Calculated properties

formula & space group & system & functional & remark & result \\
\hline
ordered SnSe1.5Te0.5 & - & two-dimensional (2D) nanosheet, with the lattice vectors of W2Se3Te & PBE & doubtful & electron work function 5.0 eV \\
EuIr2Ga3 & Cmcm & - & PBE+U & - & maximum local spin moment 6.730 Bohr magnetons \\